We ran transition-state theory on optB88-vdW//r²SCAN+rVV10 on the reaction HfCl4 → HfCl3* + Cl* on disordered RuO2/Ru(0001) with 3.8 OH nm⁻², a stand-in for ruthenium's native oxide (supercell area 1.57 nm², p_gas = 10 Pa) (remark: r2SCAN+rVV10 missed its lab check on sticking probabilities; a structure isn't fully relaxed; from a constrained structure, not a true saddle; its electronic state is in doubt; one patch of a glass that a learned potential made; with estimated vibrations) and found that its log10 of the reverse rate constant in s⁻¹ at 250 °C is 8.7. We ran HISS on an N vacancy near the interface of Si2N2O on Si(001) (2.6 Å into the amorphous Si2N2O from interface 2, at a site bonded to 3 Si, Fermi level at the VBM of Si, against N2 molecules) (remark: one site in one model; the defect moves or rebonds away from this site; not checked against measurements) and found that its formation energy of the +1 charge state is 2.74 eV. When an isolated pair of neutral Se and Cd atoms (lowest electronic state found, head-on collision, by centre-of-mass energy) is calculated with scalar-relativistic ωB97M-V (remark: not checked against measurements), the classical turning point at 1000 eV is 0.653 Å and the classical turning point at 3000 eV is 0.4658 Å. When a pair of neutral Sr and La atoms in vacuum (lowest-energy state found, with respect to the isolated atoms) is calculated with scalar-relativistic r²SCAN (remark: not checked against measurements), the interatomic potential at 0.8 Å is 615.6 eV, the interatomic potential at 0.9 Å is 396.1 eV and the interatomic potential at 1 Å is 265.5 eV. We ran rev-vdW-DF2//r²SCAN+rVV10 on the ligand transfer Cl* + HCOOH → HCOO* + HCl, which hands HCOO to a top Hf atom (originally bonded to 4 O and 3 Cl) on chlorinated monoclinic HfO2(-111) surface at a Cl coverage of 9.2 nm⁻² (surface unit cell of 1.31 nm²) (remark: r2SCAN+rVV10 missed its lab check on barriers; a lower path may exist; includes the strain of a crowded layer) and found that its forward activation barrier starting from the adsorbed reactant is 1.07 eV and its E_TS − E_separated reactants is 0.68 eV. We ran r²SCAN+rVV10 on the reaction [C2H3O2]* + HfCp2Cl2 → Cl* + [C2H3O2]Hf(C5H5)2Cl* (HfCp2Cl2 = dichlorobis(cyclopentadienyl)hafnium) at a full inhibitor layer of acetic acid (bound by AcOH → C2H3O2* + ½ H2; 6.7 per nm²) on bare Cu(111) (1.48 nm² cell) (remark: not checked against measurements; a higher saddle may lie on the way; a surface atom is drawn up, over an unknown barrier; an unconfirmed saddle) and found that its energy of the transition state with respect to the separated reactants is 0.91 eV and its E_TS − E_IS, with the adsorbed state as initial state (IS) is 1.33 eV. We ran LAK + Boltzmann transport on the fcc Al(111)-(1×1)-O surface (one adatom per cell) (single primitive cell in the surface plane, no lateral supercell) (remark: the same calculation in r2SCAN missed its lab check; the layer's order was imposed; the layer has no moiré or disorder to scatter from) and found that its diffusivity of surface scattering, 1 - p (0 if perfectly specular) is 0.741 and its Δρ·d per surface, thick-film limit is 7.17 μΩ cm nm. When XeF2 adsorbed on α-cristobalite SiO2(101) with 4.9 Si-CH3 per nm² (coverage 0.61 per nm², reacted: split into XeCH3F (with CH3 from the surface, unbound) and F (on Si), 1 Xe-F bond opened) is calculated with RPBE-D3//r²SCAN+rVV10 (remark: not checked against measurements; other products may be lower), the reactive chemisorption energy, gas-phase reference (negative = exothermic) is -1.98 eV. We ran a mean-field microkinetic model on rev-vdW-DF2 (worse than guessing on published processes) on thermally activated (plasma-free) ALD of MoSi2 on tetragonal MoSi2(112) with Si termination, half-cycles in the order Mo(PF3)6, Si3H8 (doses: 10 Pa for 2 s then 100 Pa for 10 s, with 5 s purges) (remark: this model missed its lab check; saturation is unsure, as dense layers rebuild the surface; no growth of MoSi2; that may be false, as this functional puts deposition too far uphill) and found that its net Mo loading per cycle at T = 400 °C is 0.00 atoms/nm² and its net Si loading per cycle at T = 400 °C is 0.00 atoms/nm². We ran PBEsol on CaTiO3 in the perovskite structure with 1 H_i and 1 Ti-site Ga per 8 f.u. (lowest-energy config. found, stress = 0, SG P1, pseudocubic a ≤ b ≤ c) (remark: not checked against measurements) and found that its lattice parameter a is 3.806 Å, its cell length b is 3.814 Å, its c is 3.822 Å, its V/f.u. is 55.46 Å3, its average M–X–M angle between connected octahedra is 152.8 degrees and its maximum absolute deviation of the lattice angles α, β, γ from 90° is 1.4 degrees. We ran rev-vdW-DF2 on a single Au adatom on a free monolayer of MoS2, with one top S in 16 missing (unreacted adsorbed state) (remark: the same calculation in r2SCAN+rVV10 missed its lab check) and found that its binding energy relative to the free atom (positive = bound) is 2.89 eV. When Ta in place of one Al atom in the top plane of the Al-terminated Al3Ta(110) surface is calculated with rev-vdW-DF2, the height of the tantalum atom over the uppermost atoms of the pristine surface is 0.12 Å, the off-site displacement of Ta is 0.12 Å, the nearest-neighbor Ta–Al distance is 2.73 Å, the distance from the Ta atom to its nearest Ta neighbor is 2.81 Å, the Bader charge of the tantalum atom is -0.58 e and the maximal displacement magnitude among host atoms is 0.10 Å. We ran rev-vdW-DF2 on CHNH(ads) → HCN(ads) + H(ads) on Si-terminated TaSi2(10-12) (remark: not checked against measurements) and found that its reaction energy for separately adsorbed reactants and products is -0.06 eV. We ran B2GP-PLYP-D3(BJ)//ωB97X-D3(BJ) on the removal of PF3 from gaseous IrH(PF3)3 to leave IrH(PF3)2 (remark: not checked against measurements) and found that its bond cleavage energy at 0 K is 2.31 eV. When the aqueous cleavage of the Si-H bond of SiH3-H by HF2⁻ (3 further explicit waters, etchant at 1 mol/L, associative path) is calculated with ωB97M-V/C-PCM//B3LYP-D4 (remark: this method missed its lab check; the change with temperature is unreliable), the base-10 logarithm of the per-bond Eyring rate in s⁻¹ at 80 °C and an etchant concentration of 1 mol L⁻¹ is 1.3. We ran r²SCAN+rVV10 on rutile-structured TiO2 with Ti-site Sn substitution (1 in 8 f.u.) (pseudomorphic (101) film on MoO2, P1 symmetry) (remark: not checked against measurements; for one orientation of the dopants) and found that its fractional contribution of oxygen to the valence band edge is 0.97, its normalized projection of the CBM onto Ti atoms is 0.94 and its normalized projection of the CBM onto O atoms is 0.05. When the gas-phase electron-impact dissociative ionization OsOCl2 + e⁻ → Cl⁺ + OsOCl + 2e⁻ is calculated with ωB97M-V//ωB97X-D3(BJ) (remark: not checked against measurements; includes a large, rough spin-orbit shift), the minimum energy thermochemically required for the reaction at 0 K is 16.70 eV. When the Cu + Cu system (two neutral atoms in free space) (spin-polarized (unrestricted), lowest state found) is calculated with scalar-relativistic r²SCAN, the spin-squared expectation value ⟨S²⟩ at 1.2 Å is 0.52, the spin-squared expectation value ⟨S²⟩ at 1.3 Å is 0.09, the spin-squared expectation value ⟨S²⟩ at 1.4 Å is 0.00, the spin-squared expectation value ⟨S²⟩ at 1.5 Å is 0.00, the spin-squared expectation value ⟨S²⟩ at 1.6 Å is 0.00 and the spin-squared expectation value ⟨S²⟩ at 1.8 Å is 0.00. When the aqueous cleavage of the Hf-N bond of Hf(OH)3-NHHf(OH)3 (a cluster model of the oxidised surface of a nitride of Hf) by acid hydrolysis with H3O⁺ (3 further explicit waters, etchant at 1 mol/L, hydrolysis) is calculated with PBE0-D3(BJ)/SMD//B3LYP-D4 (remark: this method missed its lab check; no saddle was found, so a constrained structure stands in for it; includes the metal's uptake of water; the metal may hold too few waters; forms with a further bridge, which can be much lower, were left out), the Gibbs free energy of activation for Hf–N bond cleavage at 25 °C relative to the separated reactants is -102.7 kJ/mol. We ran r²SCAN+rVV10 on the Ruddlesden-Popper phase Ba4Hf3O10 (fully relaxed, space group I4/mmm, axes of the ideal Ruddlesden-Popper cell with a ≤ b) (remark: this method missed its lab check) and found that its soft-mode frequency along the a axis is 114 cm^-1, its polar soft-mode frequency ω_SM along b is 114 cm^-1, its soft-mode frequency along the c axis is 126 cm^-1, its soft-mode dielectric strength normalised to the sum over all polar phonons (E ∥ a) is 0.17, its fractional soft-mode contribution to ε_ion along b is 0.17 and its soft-mode fraction of the ionic dielectric tensor component ε_ion,cc is 0.29. When the B-decorated Σ3(111)/[1-10] coherent twin GB in fcc-Ir (interstitial occupancy, solute areal density of 5.21×10¹⁴ cm⁻²) is calculated with LAK + Landauer transport (remark: the same calculation in r2SCAN missed its lab check on pure metals' clean boundaries; the solute hardly binds there; the solute's site lies off the boundary plane; may not be converged), the solute-induced increase in specific grain boundary resistance is 0.145 fΩ m², the area-normalized resistance is 0.245 fΩ m², the average reflection probability R is 31.2 % and the specific Landauer conductance (per unit area) is 1.276 ×10¹⁵ S/m². We ran HSE06 on oxygen interstitial (O_i) in amorphous In2O3 (remark: a learned potential made the glass; not checked against measurements, and a related check on crystals missed) and found that its σ of ε(0/-2) over sites is 0.29 eV and its standard deviation over sites of the (0/-2) transition level above the valence band maximum is 0.33 eV. We ran rev-vdW-DF2 on the dissociation of adsorbed AlHCl2 into adsorbed AlHCl and Cl on Ru(0001) (remark: this method missed its lab check; the saddle is mainly another motion than the bond's breaking) and found that its E_TS − E_IS, with the adsorbed reactant as initial state is 0.08 eV and its E_TS − E(gas-phase reactant) is -2.86 eV. We ran r²SCAN on a Zn atom (bonded to 5 O; 2.81 Å from the defect) at an O vacancy holding two H (charge 0; as two H on metals; the missing O was bonded to 3 In and 1 Zn; nearest metals Zn at 1.9 Å, In at 2.2 Å, In at 2.2 Å, In at 2.3 Å and Zn at 3.0 Å) in amorphous InGaZnO4 (remark: such values missed their lab check; a learned potential made the glass) and found that its ⁶⁷Zn quadrupolar coupling constant C_Q is 23.7 MHz and its η (EFG) is 0.50. When polar orthorhombic (Pca21) ZrO2 with N on 3.12% of the anion sites and F on 3.12% of the anion sites (unstrained Zr32O60N2F2 supercell) is calculated with HSE06 (remark: not checked against measurements), the lattice parameter a is 5.270 Å, the b-axis length is 5.065 Å and the lattice parameter c is 5.098 Å. We ran HSE06 on W substituting for Ga, with F added, near the a-Al2O3/a-InGaZnO4 interface (at a depth of 6.7 Å in amorphous InGaZnO4 from interface 1) (remark: one site in one model; shallow levels aren't counted; includes a wider rearrangement of the stack) and found that its charge state stable throughout the band gap of amorphous InGaZnO4 is 2 e. We ran r²SCAN on polar orthorhombic (Pca21) HfO2 with N on 3.12% of the anion sites and F on 3.12% of the anion sites (unstrained Hf32O60N2F2 supercell) (remark: not checked against measurements) and found that its VRH bulk modulus is 223 GPa and its Hill-averaged shear modulus is 116 GPa. When dinickel silicide (Pnma) ((111)-oriented single crystal, current in the (111) plane at 90° to [1-10], completely diffuse boundary scattering at the surfaces) is calculated with r²SCAN + a Boltzmann size-effect model (remark: not checked against measurements; its bulk resistivity comes from a calculation that missed its lab check), the ρ_film (5 nm, 295 K) is 32.6 μΩ cm, the ρ_film (10 nm, 295 K) is 26.2 μΩ cm and the ρ_film (20 nm, 295 K) is 22.9 μΩ cm. When the initial uptake of bis(ethylcyclopentadienyl)ruthenium after the inhibitor acetic acid (100 Pa; a full layer wherever it stays) on pristine W(110) against a methylated amorphous SiO2 model of SiOCH bearing 2.8 Si-CH3 and 1.4 OH groups per nm² (10 Pa precursor partial pressure) is calculated with transition-state theory on optB88-vdW//r²SCAN+rVV10 (no better than guessing on published processes) (remark: r2SCAN+rVV10 missed its lab check on sticking probabilities; first steps on ideal surfaces, not a film's selectivity; one patch of a glass that a learned potential made; the slab may have a lower form; this approach missed its lab check on selectivity; uptake on W(110) is rough), the base-10 logarithm of the uptake rate on W(110) relative to SiOCH at 150 °C is -15.7, the base-10 logarithm of the uptake rate on W(110) relative to SiOCH at 250 °C is -13.8 and the base-10 logarithm of the uptake rate on W(110) relative to SiOCH at 350 °C is -12.5. We ran detailed balance with unit sticking on optB88-vdW//rev-vdW-DF2 on HCN adsorbed on Si-terminated PtSi(011) (axes b < a < c) (remark: the same calculation in rev-vdW-DF2 missed its lab check on binding energies) and found that its log10 of the rate constant for desorption in s⁻¹ at 200 °C is 5.2, its log10 of the rate constant for desorption in s⁻¹ at 300 °C is 7.2 and its log10 of the rate constant for desorption in s⁻¹ at 400 °C is 8.6. When the reaction CH3C(O)CHC(CH2)O* → CH2C(O)CHC(CH2)O* + H* on Mo(111) is calculated with harmonic transition-state theory on RPBE//rev-vdW-DF2, the log10 k_fwd (s⁻¹) at 200 °C is 9.9, the log10 k_fwd (s⁻¹) at 300 °C is 10.4, the log10 k_fwd (s⁻¹) at 400 °C is 10.7 and the base-10 logarithm of the per-site reverse rate constant in s⁻¹ at 300 °C and unit coverages is 6.1. When a pair of neutral O and Ge atoms in vacuum (spin-polarized (unrestricted), lowest state found) is calculated with scalar-relativistic Hartree-Fock (remark: unlike r2SCAN's), the net number of unpaired spins at a separation of 0.8 Å is 2.